compound & symmetry & case & theory & remark & surface energy [J/m2] & measured \\
\hline
MoWNb & Fmm2 & (010) surface plane, film 4.5 angstroms in thickness & PET-OMat-S (machine-learned potential) & - & 2.6 & - \\
Co2GeSi & P21 & (100) surface, 13.6 Å film & PBE & - & 1.4 & - \\
MoSn2 & P6222 & (0001) surface, 4.9 Å film & MACE-MPA-0 (machine-learned potential) & - & 0.9 & - \\
Al$_2$Ga$_3$As$_3$Sb$_2$ & I-4m2 & (100) surface plane, film 8.4 angstroms in thickness & SevenNet-0 (machine-learned potential) & - & 0.5 & - \\
NiAs-type BiNi & P6$_3$/mmc & (10-10) surface plane, film 7.1 angstroms in thickness & LDA & doubtful: it includes the strain energy of another functional's geometry & 1.0 & - \\
MgCd4STe4 & Cm & (010) surface, 9.1 Å film & PBE & - & 0.2 & - \\
ScP & P6$_3$/mmc & (11-20) surface plane, film 7.4 angstroms in thickness & r2SCAN & doubtful: it includes the strain energy of another functional's geometry & 1.5 & - \\
fcc Ni & - & (111) surface plane, film 22.3 angstroms in thickness & PBE & - & 1.9 & Ni (Fm-3m): mean surface energy 2.28 J/m² (solid-vapor surface) \\
Co$_2$VTiSi$_2$ & P2$_1$/m & (010) surface plane, film 3.6 angstroms in thickness & PBEsol & doubtful: it includes the strain energy of another functional's geometry & 2.7 & - \\
Tl2As2TiS6 & P-3 & (10-10) surface, 11.4 Å film & MACE-MPA-0 (machine-learned potential) & - & 0.2 & - \\
HfZrO4 & Pmmn & (100) surface, 3.6 Å film & PET-OMat-S (machine-learned potential) & - & 0.8 & - \\
In & I4/mmm & (100) surface, 13.4 Å film & PBEsol & - & 0.5 & In (I4/mmm): mean surface energy 0.674 J/m² (high temperature, near melting point) \\
Hf$_2$Si & I4/mcm & (101) surface plane, film 10.0 angstroms in thickness & SCAN & doubtful: it includes the strain energy of another functional's geometry & 2.3 & - \\
cubic BiNa$_3$ & - & (110) surface plane, film 16.1 angstroms in thickness & r2SCAN & - & 0.4 & - \\
YN & Fm-3m & (001) surface plane, film 12.1 angstroms in thickness & LDA & - & 1.2 & - \\
Ag$_3$As & P6$_3$/mmc & (0001) surface plane, film 9.6 angstroms in thickness & RPBE & doubtful: it includes the strain energy of another functional's geometry & 0.4 & - \\
SnKCsCl$_6$ & F-43m & (110) surface plane, film 14.9 angstroms in thickness & PET-OMAD-S (machine-learned potential) & - & 0.1 & - \\
fcc Cu & - & (111) surface plane, film 8.2 angstroms in thickness & MEAM (force field) & - & 1.2 & Cu (Fm-3m): mean surface energy 1.7 J/m² (solid-vapor) \\
Ta$_5$As$_4$ & I4/m & (110) surface plane, film 6.9 angstroms in thickness & PET-OMat-S (machine-learned potential) & - & 0.9 & - \\
Ca2MgPdZn & Imm2 & (100) surface, 8.7 Å film & PBEsol & - & 0.9 & - \\
In$_4$NAs$_3$ & R3m & (11-20) surface plane, film 4.1 angstroms in thickness & PET-OMAD-S (machine-learned potential) & - & 0.3 & - \\
NbMnC$_2$ & P6$_3$/mmc & (10-10) surface plane, film 12.2 angstroms in thickness & PBE & doubtful: it includes the strain energy of another functional's geometry & 2.0 & - \\
Cd$_5$S$_3$SeTe & R3m & (11-20) surface plane, film 4.2 angstroms in thickness & PBE+D3(BJ) & doubtful: it includes the strain energy of another functional's geometry & 0.4 & - \\
Ga$_5$InP$_3$As$_3$ & P31m & (10-10) surface plane, film 12.0 angstroms in thickness & PBE & - & 0.5 & - \\
GaAuTe$_2$ & P3m1 & (11-20) surface plane, film 4.4 angstroms in thickness & optB88-vdW & doubtful: it includes the strain energy of another functional's geometry & 0.2 & - \\
ordered Mg$_{0.5}$Zn$_{0.5}$O & R3m & (11-20) surface plane, film 9.8 angstroms in thickness & rigid-ion Morse (force field) & - & 1.3 & - \\
Ga$_2$Se$_3$ & P6$_1$22 & (0001) surface plane, film 9.6 angstroms in thickness & CHGNet 0.3.0+D3(BJ) (machine-learned potential) & - & 0.2 & - \\
InRbBr$_4$ & P2$_1$/c & (010) surface plane, film 3.6 angstroms in thickness & r2SCAN & doubtful: it includes the strain energy of another functional's geometry & 0.2 & - \\
orthorhombic RhGe & - & (001) surface plane, film 9.7 angstroms in thickness & LDA & doubtful: it includes the strain energy of another functional's geometry & 1.9 & - \\
hexagonal Y$_2$O$_3$ & P-3m1 & (11-20) surface plane, film 5.5 angstroms in thickness & PBE & - & 1.5 & Y2O3 (cubic, Ia-3): mean surface energy 1.66 J/m² (surface enthalpy) \\
Cd$_2$MgSeTe$_2$ & P3m1 & (11-20) surface plane, film 8.9 angstroms in thickness & MACE-MPA-0 (machine-learned potential) & - & 0.2 & - \\
Ga$_4$Ti$_2$Y & I4/mmm & (101) surface plane, film 4.2 angstroms in thickness & PET-OMAD-S (machine-learned potential) & - & 1.4 & - \\